First-principles data

Formula; Symmetry; Theory; Calculated widest band gap in the vicinity of the Fermi level [eV]; Calculated HOMO-LUMO energy gap ΔE_HL [eV]
Al2Cu2Se3Te; C2, no. 5; M08-SO; 4.178; 4.178